Relaxed structures from a DFT study of the reaction Al(CH3)3(g) → Al(CH3)2* + CH3* (dissociative adsorption; Al(CH3)2 goes to the N atom and CH3 to the Al atom) at two top atoms that face each other across a trough (bare Al and bare N) on clean AlN(10-10)

They can include metastable forms and reference structures, such as a clean host or a free molecule. Learned potentials proposed many of the starting structures, and made any amorphous part.

A slab (Al49C3H25N48), relaxed in r2SCAN+rVV10 with the first 48 atoms held:
125
Lattice="12.4152 0 0 0 9.9456 0 0 0 25" pbc="T T F"
H 0 4.48 6
H 3.104 4.48 6
H 6.208 4.48 6
H 9.311 4.48 6
H 0 9.453 6
H 3.104 9.453 6
H 6.208 9.453 6
H 9.311 9.453 6
H 0 2.213 6.542
H 3.104 2.213 6.542
H 6.208 2.213 6.542
H 9.311 2.213 6.542
H 0 7.186 6.542
H 3.104 7.186 6.542
H 6.208 7.186 6.542
H 9.311 7.186 6.542
Al 0 0 7.501
Al 3.104 0 7.501
Al 6.208 0 7.501
Al 9.311 0 7.501
N 0 1.898 7.501
N 3.104 1.898 7.501
N 6.208 1.898 7.501
N 9.311 1.898 7.501
Al 0 4.973 7.501
Al 3.104 4.973 7.501
Al 6.208 4.973 7.501
Al 9.311 4.973 7.501
N 0 6.871 7.501
N 3.104 6.871 7.501
N 6.208 6.871 7.501
N 9.311 6.871 7.501
Al 1.552 2.486 8.397
Al 4.656 2.486 8.397
Al 7.76 2.486 8.397
Al 10.863 2.486 8.397
N 1.552 4.385 8.397
N 4.656 4.385 8.397
N 7.76 4.385 8.397
N 10.863 4.385 8.397
Al 1.552 7.459 8.397
Al 4.656 7.459 8.397
Al 7.76 7.459 8.397
Al 10.863 7.459 8.397
N 1.552 9.357 8.397
N 4.656 9.357 8.397
N 7.76 9.357 8.397
N 10.863 9.357 8.397
N 1.553 1.871 10.178
N 4.656 1.878 10.178
N 7.757 1.872 10.18
N 10.864 1.875 10.18
Al 1.552 4.943 10.195
Al 4.656 4.941 10.194
Al 7.758 4.943 10.197
Al 10.863 4.936 10.197
N 4.656 6.846 10.172
N 10.862 6.847 10.177
N 1.559 6.854 10.182
N 7.75 6.854 10.185
Al 1.555 9.906 10.196
Al 4.656 9.915 10.186
Al 7.758 9.906 10.196
Al 10.864 9.91 10.195
Al 0.003 2.48 11.049
Al 3.102 2.487 11.043
Al 6.208 2.49 11.044
Al 9.311 2.481 11.047
Al 0.001 7.453 11.043
Al 9.308 7.453 11.046
N 0.001 4.364 11.086
N 3.103 4.368 11.082
N 6.207 4.371 11.088
N 9.31 4.365 11.086
Al 3.122 7.447 11.068
Al 6.187 7.444 11.075
N 0.002 9.338 11.085
N 3.118 9.338 11.089
N 6.195 9.336 11.086
N 9.312 9.338 11.083
N 0.007 1.849 12.888
N 3.105 1.847 12.876
N 6.203 1.849 12.881
N 9.31 1.85 12.882
Al 3.102 4.94 12.946
N 3.122 6.841 12.881
N 6.183 6.842 12.901
N 9.31 6.821 12.88
N 12.41 6.819 12.876
Al 3.093 9.896 12.921
Al 6.226 9.896 12.914
Al -0.001 4.92 12.958
Al 6.207 4.941 12.959
Al 9.311 4.921 12.959
Al 0.003 9.892 12.957
Al 9.315 9.894 12.953
Al 1.559 2.593 13.54
Al 4.651 2.609 13.51
Al 7.757 2.592 13.528
Al 10.865 2.586 13.528
Al 1.557 7.545 13.507
Al 7.751 7.555 13.516
Al 10.862 7.561 13.523
N 1.556 4.345 13.722
N 7.756 4.341 13.724
N 10.863 4.335 13.725
N 4.652 4.35 13.716
N 1.561 9.295 13.704
N 7.756 9.308 13.7
N 10.865 9.31 13.725
Al 4.644 7.453 13.794
N 4.666 9.343 13.768
Al 4.675 9.425 15.647
H 4.003 6.16 15.685
C 4.53 7.115 15.818
H 2.19 0.226 16.011
H 3.319 1.577 16.16
H 5.482 6.856 16.289
C 3.17 0.509 16.398
H 7.172 9.085 16.391
H 6.667 0.804 16.549
H 3.921 7.595 16.605
C 6.324 9.713 16.665
H 3.144 0.473 17.492
H 6.123 9.584 17.735

A slab (Al49C3H25N48), relaxed in r2SCAN+rVV10 with the first 48 atoms held:
125
Lattice="12.4152 0 0 0 9.9456 0 0 0 25" pbc="T T F"
H 0 4.48 6
H 3.104 4.48 6
H 6.208 4.48 6
H 9.311 4.48 6
H 0 9.453 6
H 3.104 9.453 6
H 6.208 9.453 6
H 9.311 9.453 6
H 0 2.213 6.542
H 3.104 2.213 6.542
H 6.208 2.213 6.542
H 9.311 2.213 6.542
H 0 7.186 6.542
H 3.104 7.186 6.542
H 6.208 7.186 6.542
H 9.311 7.186 6.542
Al 0 0 7.501
Al 3.104 0 7.501
Al 6.208 0 7.501
Al 9.311 0 7.501
N 0 1.898 7.501
N 3.104 1.898 7.501
N 6.208 1.898 7.501
N 9.311 1.898 7.501
Al 0 4.973 7.501
Al 3.104 4.973 7.501
Al 6.208 4.973 7.501
Al 9.311 4.973 7.501
N 0 6.871 7.501
N 3.104 6.871 7.501
N 6.208 6.871 7.501
N 9.311 6.871 7.501
Al 1.552 2.486 8.397
Al 4.656 2.486 8.397
Al 7.76 2.486 8.397
Al 10.863 2.486 8.397
N 1.552 4.385 8.397
N 4.656 4.385 8.397
N 7.76 4.385 8.397
N 10.863 4.385 8.397
Al 1.552 7.459 8.397
Al 4.656 7.459 8.397
Al 7.76 7.459 8.397
Al 10.863 7.459 8.397
N 1.552 9.357 8.397
N 4.656 9.357 8.397
N 7.76 9.357 8.397
N 10.863 9.357 8.397
N 1.554 1.871 10.178
N 4.656 1.878 10.178
N 7.757 1.872 10.18
N 10.865 1.875 10.18
Al 1.552 4.943 10.195
Al 4.656 4.941 10.194
Al 7.759 4.944 10.197
Al 10.863 4.936 10.197
N 4.656 6.846 10.172
N 10.862 6.847 10.177
N 1.559 6.854 10.182
N 7.75 6.854 10.185
Al 1.555 9.906 10.196
Al 4.656 9.915 10.186
Al 7.758 9.906 10.196
Al 10.864 9.911 10.195
Al 0.003 2.48 11.049
Al 3.102 2.486 11.043
Al 6.208 2.49 11.043
Al 9.311 2.482 11.047
Al 0.001 7.453 11.044
Al 9.308 7.453 11.046
N 0.001 4.364 11.086
N 3.103 4.368 11.082
N 6.208 4.371 11.087
N 9.31 4.365 11.086
Al 3.122 7.447 11.068
Al 6.187 7.444 11.075
N 0.001 9.338 11.085
N 3.118 9.338 11.089
N 6.195 9.336 11.086
N 9.312 9.338 11.084
N 0.007 1.849 12.888
N 3.106 1.848 12.876
N 6.203 1.849 12.881
N 9.31 1.85 12.883
Al 3.102 4.941 12.946
N 3.122 6.841 12.88
N 6.184 6.842 12.9
N 9.31 6.821 12.88
N 12.411 6.819 12.876
Al 3.093 9.895 12.922
Al 6.225 9.896 12.915
Al -0.001 4.92 12.957
Al 6.208 4.942 12.958
Al 9.311 4.921 12.959
Al 0.003 9.892 12.957
Al 9.314 9.894 12.954
Al 1.559 2.592 13.538
Al 4.652 2.611 13.508
Al 7.757 2.592 13.528
Al 10.865 2.586 13.529
Al 1.557 7.547 13.506
Al 7.751 7.555 13.516
Al 10.862 7.561 13.524
N 1.557 4.344 13.723
N 7.756 4.341 13.725
N 10.863 4.336 13.726
N 4.652 4.352 13.716
N 1.561 9.297 13.705
N 7.756 9.307 13.699
N 10.865 9.311 13.724
Al 4.645 7.451 13.795
N 4.665 9.341 13.77
Al 4.679 9.422 15.65
H 3.955 6.183 15.711
C 4.539 7.107 15.817
H 2.186 0.174 16.048
H 3.286 1.55 16.167
H 5.497 6.797 16.245
C 3.167 0.481 16.417
H 6.734 0.781 16.443
H 7.161 9.038 16.429
H 3.998 7.615 16.635
C 6.34 9.722 16.647
H 3.159 0.452 17.511
H 6.137 9.69 17.724

A slab (Al49C3H25N48), relaxed in r2SCAN+rVV10 with the first 48 atoms held:
125
Lattice="12.4152 0 0 0 9.9456 0 0 0 25" pbc="T T F"
H 0 4.48 6
H 3.104 4.48 6
H 6.208 4.48 6
H 9.311 4.48 6
H 0 9.453 6
H 3.104 9.453 6
H 6.208 9.453 6
H 9.311 9.453 6
H 0 2.213 6.542
H 3.104 2.213 6.542
H 6.208 2.213 6.542
H 9.311 2.213 6.542
H 0 7.186 6.542
H 3.104 7.186 6.542
H 6.208 7.186 6.542
H 9.311 7.186 6.542
Al 0 0 7.501
Al 3.104 0 7.501
Al 6.208 0 7.501
Al 9.311 0 7.501
N 0 1.898 7.501
N 3.104 1.898 7.501
N 6.208 1.898 7.501
N 9.311 1.898 7.501
Al 0 4.973 7.501
Al 3.104 4.973 7.501
Al 6.208 4.973 7.501
Al 9.311 4.973 7.501
N 0 6.871 7.501
N 3.104 6.871 7.501
N 6.208 6.871 7.501
N 9.311 6.871 7.501
Al 1.552 2.486 8.397
Al 4.656 2.486 8.397
Al 7.76 2.486 8.397
Al 10.863 2.486 8.397
N 1.552 4.385 8.397
N 4.656 4.385 8.397
N 7.76 4.385 8.397
N 10.863 4.385 8.397
Al 1.552 7.459 8.397
Al 4.656 7.459 8.397
Al 7.76 7.459 8.397
Al 10.863 7.459 8.397
N 1.552 9.357 8.397
N 4.656 9.357 8.397
N 7.76 9.357 8.397
N 10.863 9.357 8.397
N 1.569 1.877 10.19
N 4.655 1.876 10.176
N 7.752 1.877 10.181
N 10.867 1.876 10.18
Al 1.553 4.931 10.197
Al 4.655 4.933 10.195
Al 7.76 4.935 10.195
Al 10.863 4.935 10.197
N 1.55 6.848 10.177
N 4.655 6.847 10.174
N 7.761 6.849 10.176
N 10.861 6.847 10.177
Al 1.553 9.917 10.196
Al 4.656 9.923 10.185
Al 7.755 9.916 10.197
Al 10.861 9.913 10.195
Al 9.31 2.481 11.044
Al 3.103 7.446 11.037
Al 6.209 7.443 11.037
Al 9.31 7.454 11.046
Al 12.411 7.455 11.041
Al 0.009 2.479 11.052
Al 3.13 2.487 11.091
Al 6.19 2.49 11.069
N 0 4.362 11.085
N 3.103 4.37 11.082
N 6.21 4.375 11.079
N 9.312 4.366 11.086
N 3.118 9.335 11.09
N 6.191 9.33 11.096
N 9.306 9.339 11.087
N 12.414 9.34 11.082
N 0.01 1.851 12.891
N 3.138 1.858 12.924
N 6.198 1.856 12.868
N 9.316 1.851 12.88
Al 6.193 4.912 12.95
N 3.108 6.83 12.871
N 6.211 6.838 12.875
N 9.306 6.824 12.882
N 12.406 6.816 12.87
Al 3.063 9.923 12.914
Al 6.232 9.926 12.919
Al 0 4.917 12.954
Al 3.123 4.906 12.952
Al 9.307 4.92 12.959
Al 9.311 9.9 12.958
Al 12.409 9.896 12.955
Al 1.571 2.593 13.541
Al 7.752 2.588 13.506
Al 10.868 2.592 13.527
Al 1.543 7.544 13.507
Al 4.658 7.512 13.527
Al 7.761 7.566 13.53
Al 10.861 7.558 13.524
N 1.556 4.348 13.719
N 7.753 4.338 13.719
N 10.862 4.341 13.725
N 4.658 4.357 13.715
N 1.55 9.289 13.689
N 7.749 9.319 13.723
N 10.86 9.308 13.726
Al 4.694 2.551 13.814
N 4.636 9.317 13.802
Al 4.553 9.868 15.622
H 5.863 2.866 15.68
C 5.096 2.083 15.803
H 2.138 0.852 16.044
H 6.882 8.957 16.347
H 4.314 2.548 16.407
H 5.687 7.67 16.378
C 2.819 0.139 16.52
H 5.647 1.418 16.491
C 5.843 8.739 16.608
H 2.255 9.151 16.597
H 3 0.493 17.542
H 5.743 8.809 17.695

A slab (Al49C3H25N48), relaxed in r2SCAN+rVV10 with the first 48 atoms held:
125
Lattice="12.4152 0 0 0 9.9456 0 0 0 25" pbc="T T F"
H 0 4.48 6
H 3.104 4.48 6
H 6.208 4.48 6
H 9.311 4.48 6
H 0 9.453 6
H 3.104 9.453 6
H 6.208 9.453 6
H 9.311 9.453 6
H 0 2.213 6.542
H 3.104 2.213 6.542
H 6.208 2.213 6.542
H 9.311 2.213 6.542
H 0 7.186 6.542
H 3.104 7.186 6.542
H 6.208 7.186 6.542
H 9.311 7.186 6.542
Al 0 0 7.501
Al 3.104 0 7.501
Al 6.208 0 7.501
Al 9.311 0 7.501
N 0 1.898 7.501
N 3.104 1.898 7.501
N 6.208 1.898 7.501
N 9.311 1.898 7.501
Al 0 4.973 7.501
Al 3.104 4.973 7.501
Al 6.208 4.973 7.501
Al 9.311 4.973 7.501
N 0 6.871 7.501
N 3.104 6.871 7.501
N 6.208 6.871 7.501
N 9.311 6.871 7.501
Al 1.552 2.486 8.397
Al 4.656 2.486 8.397
Al 7.76 2.486 8.397
Al 10.863 2.486 8.397
N 1.552 4.385 8.397
N 4.656 4.385 8.397
N 7.76 4.385 8.397
N 10.863 4.385 8.397
Al 1.552 7.459 8.397
Al 4.656 7.459 8.397
Al 7.76 7.459 8.397
Al 10.863 7.459 8.397
N 1.552 9.357 8.397
N 4.656 9.357 8.397
N 7.76 9.357 8.397
N 10.863 9.357 8.397
N 1.554 1.872 10.179
N 4.655 1.878 10.178
N 7.758 1.871 10.178
N 10.862 1.875 10.18
Al 1.553 4.944 10.197
Al 4.656 4.941 10.194
Al 7.76 4.943 10.195
Al 10.864 4.936 10.197
N 4.655 6.846 10.172
N 10.864 6.847 10.177
N 1.561 6.854 10.185
N 7.752 6.854 10.182
Al 1.554 9.906 10.196
Al 4.655 9.915 10.187
Al 7.756 9.906 10.196
Al 10.862 9.911 10.195
Al 0 2.481 11.047
Al 3.103 2.489 11.043
Al 6.21 2.487 11.042
Al 9.309 2.48 11.049
Al 0.003 7.453 11.045
Al 9.31 7.453 11.044
N 0.001 4.365 11.086
N 3.104 4.371 11.087
N 6.208 4.368 11.082
N 9.31 4.364 11.086
Al 3.125 7.445 11.074
Al 6.189 7.447 11.068
N -0.001 9.338 11.083
N 3.117 9.336 11.088
N 6.193 9.338 11.089
N 9.31 9.338 11.085
N 0.001 1.85 12.883
N 3.108 1.849 12.88
N 6.205 1.848 12.875
N 9.305 1.849 12.887
Al 6.21 4.94 12.946
N 0 6.821 12.88
N 3.127 6.842 12.899
N 6.189 6.841 12.882
N 9.316 6.819 12.876
Al 3.087 9.895 12.918
Al 6.218 9.895 12.923
Al 0 4.921 12.959
Al 3.104 4.941 12.957
Al 9.312 4.92 12.958
Al 9.309 9.892 12.956
Al 12.412 9.894 12.953
Al 1.554 2.592 13.528
Al 4.659 2.611 13.507
Al 7.753 2.592 13.538
Al 10.862 2.586 13.529
Al 7.754 7.547 13.507
Al 1.559 7.555 13.515
Al 10.864 7.561 13.524
N 1.555 4.341 13.723
N 7.755 4.343 13.723
N 10.863 4.336 13.726
N 4.659 4.351 13.715
N 1.555 9.307 13.7
N 7.752 9.297 13.704
N 10.861 9.311 13.725
Al 4.664 7.453 13.793
N 4.649 9.342 13.773
H 5.276 6.149 15.685
Al 4.646 9.403 15.657
C 4.742 7.101 15.816
H 7.162 0.022 16.144
H 6.157 1.462 16.121
H 3.773 6.831 16.245
C 6.185 0.406 16.441
H 2.129 9.149 16.368
H 2.691 0.847 16.548
H 5.319 7.565 16.634
C 2.996 9.742 16.659
H 6.132 0.443 17.533
H 3.177 9.599 17.73

A slab (Al49C3H25N48), relaxed in r2SCAN+rVV10 with the first 48 atoms held:
125
Lattice="12.4152 0 0 0 9.9456 0 0 0 25" pbc="T T F"
H 0 4.48 6
H 3.104 4.48 6
H 6.208 4.48 6
H 9.311 4.48 6
H 0 9.453 6
H 3.104 9.453 6
H 6.208 9.453 6
H 9.311 9.453 6
H 0 2.213 6.542
H 3.104 2.213 6.542
H 6.208 2.213 6.542
H 9.311 2.213 6.542
H 0 7.186 6.542
H 3.104 7.186 6.542
H 6.208 7.186 6.542
H 9.311 7.186 6.542
Al 0 0 7.501
Al 3.104 0 7.501
Al 6.208 0 7.501
Al 9.311 0 7.501
N 0 1.898 7.501
N 3.104 1.898 7.501
N 6.208 1.898 7.501
N 9.311 1.898 7.501
Al 0 4.973 7.501
Al 3.104 4.973 7.501
Al 6.208 4.973 7.501
Al 9.311 4.973 7.501
N 0 6.871 7.501
N 3.104 6.871 7.501
N 6.208 6.871 7.501
N 9.311 6.871 7.501
Al 1.552 2.486 8.397
Al 4.656 2.486 8.397
Al 7.76 2.486 8.397
Al 10.863 2.486 8.397
N 1.552 4.385 8.397
N 4.656 4.385 8.397
N 7.76 4.385 8.397
N 10.863 4.385 8.397
Al 1.552 7.459 8.397
Al 4.656 7.459 8.397
Al 7.76 7.459 8.397
Al 10.863 7.459 8.397
N 1.552 9.357 8.397
N 4.656 9.357 8.397
N 7.76 9.357 8.397
N 10.863 9.357 8.397
N 1.554 1.872 10.179
N 4.655 1.878 10.178
N 7.758 1.872 10.179
N 10.863 1.875 10.18
Al 1.552 4.943 10.196
Al 4.656 4.942 10.194
Al 7.759 4.943 10.196
Al 10.863 4.936 10.197
N 4.656 6.846 10.173
N 10.863 6.847 10.177
N 1.561 6.854 10.184
N 7.751 6.853 10.183
Al 1.554 9.906 10.196
Al 4.655 9.914 10.187
Al 7.757 9.906 10.196
Al 10.863 9.91 10.195
Al 0.001 2.481 11.048
Al 3.102 2.489 11.043
Al 6.209 2.488 11.043
Al 9.31 2.48 11.048
Al 0.002 7.453 11.044
Al 9.309 7.453 11.045
N 0.001 4.364 11.086
N 3.104 4.37 11.086
N 6.208 4.369 11.086
N 9.31 4.364 11.086
Al 3.124 7.446 11.073
Al 6.189 7.446 11.07
N 0 9.338 11.083
N 3.117 9.337 11.088
N 6.194 9.337 11.088
N 9.311 9.338 11.083
N 0.003 1.849 12.884
N 3.105 1.849 12.878
N 6.205 1.849 12.879
N 9.308 1.849 12.884
N 3.128 6.841 12.897
N 6.188 6.84 12.89
N 9.314 6.819 12.878
N 12.414 6.819 12.878
Al 3.088 9.898 12.919
Al 6.221 9.896 12.92
Al 0 4.92 12.958
Al 3.103 4.939 12.953
Al 6.208 4.939 12.954
Al 9.312 4.92 12.958
Al 9.312 9.892 12.953
Al 12.414 9.893 12.953
Al 1.555 2.591 13.533
Al 4.655 2.606 13.509
Al 7.756 2.592 13.532
Al 10.863 2.586 13.528
Al 7.754 7.549 13.512
Al 1.558 7.551 13.511
Al 10.864 7.56 13.523
N 1.556 4.342 13.723
N 4.655 4.347 13.719
N 7.756 4.343 13.723
N 10.863 4.335 13.726
N 1.556 9.301 13.697
N 7.754 9.3 13.699
N 10.863 9.31 13.723
Al 4.663 7.465 13.784
N 4.653 9.349 13.768
H 4.49 6.067 15.59
Al 4.649 9.382 15.66
C 4.76 7.113 15.811
H 5.764 7.047 16.244
H 7.202 9.698 16.196
H 2.851 1.144 16.269
H 2.092 9.516 16.305
H 6.27 1.225 16.449
C 3.019 0.091 16.546
C 6.247 0.129 16.562
H 4.07 7.362 16.629
H 3.153 0.098 17.633
H 6.186 9.901 17.642

A slab (Al49C3H25N48), relaxed in r2SCAN+rVV10 with the first 48 atoms held:
125
Lattice="12.4152 0 0 0 9.9456 0 0 0 25" pbc="T T F"
H 0 4.48 6
H 3.104 4.48 6
H 6.208 4.48 6
H 9.311 4.48 6
H 0 9.453 6
H 3.104 9.453 6
H 6.208 9.453 6
H 9.311 9.453 6
H 0 2.213 6.542
H 3.104 2.213 6.542
H 6.208 2.213 6.542
H 9.311 2.213 6.542
H 0 7.186 6.542
H 3.104 7.186 6.542
H 6.208 7.186 6.542
H 9.311 7.186 6.542
Al 0 0 7.501
Al 3.104 0 7.501
Al 6.208 0 7.501
Al 9.311 0 7.501
N 0 1.898 7.501
N 3.104 1.898 7.501
N 6.208 1.898 7.501
N 9.311 1.898 7.501
Al 0 4.973 7.501
Al 3.104 4.973 7.501
Al 6.208 4.973 7.501
Al 9.311 4.973 7.501
N 0 6.871 7.501
N 3.104 6.871 7.501
N 6.208 6.871 7.501
N 9.311 6.871 7.501
Al 1.552 2.486 8.397
Al 4.656 2.486 8.397
Al 7.76 2.486 8.397
Al 10.863 2.486 8.397
N 1.552 4.385 8.397
N 4.656 4.385 8.397
N 7.76 4.385 8.397
N 10.863 4.385 8.397
Al 1.552 7.459 8.397
Al 4.656 7.459 8.397
Al 7.76 7.459 8.397
Al 10.863 7.459 8.397
N 1.552 9.357 8.397
N 4.656 9.357 8.397
N 7.76 9.357 8.397
N 10.863 9.357 8.397
N 1.569 1.877 10.19
N 4.655 1.876 10.176
N 7.752 1.877 10.181
N 10.867 1.876 10.18
Al 1.553 4.931 10.197
Al 4.655 4.933 10.195
Al 7.76 4.935 10.195
Al 10.863 4.935 10.197
N 1.55 6.848 10.177
N 4.655 6.847 10.174
N 7.761 6.849 10.176
N 10.861 6.847 10.177
Al 1.553 9.917 10.196
Al 4.656 9.923 10.185
Al 7.755 9.916 10.197
Al 10.861 9.913 10.195
Al 9.31 2.481 11.044
Al 3.103 7.446 11.037
Al 6.209 7.443 11.037
Al 9.31 7.454 11.046
Al 12.411 7.455 11.042
Al 0.009 2.479 11.052
Al 3.13 2.487 11.091
Al 6.19 2.49 11.069
N 0 4.362 11.085
N 3.103 4.37 11.082
N 6.21 4.375 11.079
N 9.312 4.366 11.086
N 3.118 9.335 11.09
N 6.191 9.33 11.096
N 9.306 9.339 11.087
N 12.414 9.34 11.082
N 0.01 1.852 12.891
N 3.138 1.858 12.924
N 6.198 1.856 12.868
N 9.316 1.851 12.88
Al 6.193 4.912 12.95
N 3.108 6.83 12.871
N 6.211 6.838 12.875
N 9.306 6.825 12.882
N 12.406 6.816 12.871
Al 3.063 9.923 12.915
Al 6.232 9.926 12.919
Al 0 4.917 12.954
Al 3.123 4.906 12.952
Al 9.308 4.92 12.959
Al 9.311 9.9 12.958
Al 12.409 9.896 12.955
Al 1.571 2.593 13.541
Al 7.752 2.588 13.506
Al 10.868 2.592 13.527
Al 1.543 7.544 13.507
Al 4.658 7.512 13.527
Al 7.761 7.566 13.53
Al 10.861 7.558 13.524
N 1.556 4.348 13.719
N 7.753 4.338 13.719
N 10.862 4.341 13.725
N 4.658 4.357 13.715
N 1.55 9.289 13.689
N 7.749 9.319 13.723
N 10.86 9.308 13.726
Al 4.694 2.551 13.814
N 4.636 9.317 13.802
Al 4.554 9.868 15.623
H 5.861 2.866 15.681
C 5.094 2.084 15.803
H 2.136 0.845 16.046
H 6.885 8.961 16.347
H 4.311 2.55 16.405
H 5.691 7.673 16.379
C 2.82 0.134 16.521
H 5.644 1.419 16.493
C 5.846 8.742 16.608
H 2.259 9.145 16.599
H 3.001 0.489 17.543
H 5.746 8.813 17.696
